Computed values

niobium(V) oxide (Pbam, no. 55) (+1.5% biaxial strain parallel to (010)) was studied in PBE, where its lattice parameter a equals 5.811 Å, its length of lattice vector b equals 12.02 Å, its c-axis lattice parameter equals 3.638 Å, its ρ equals 3.474 g cm⁻³, its avg. NN distance r_NN equals 1.857 Å and its shortest center-to-vertex distance in the Nb coordination polyhedron equals 1.800 Å. In experiments on unstrained Nb2O5 (phase not stated), the density is 4.47 g/cm³ (given as specific gravity).
Within HSE06@PBE, Hg5CdTe6 (C2, no. 5) (+3% biaxial strain parallel to (001), zero out-of-plane strain) is found to have a calculated bandgap energy of 1.2 eV.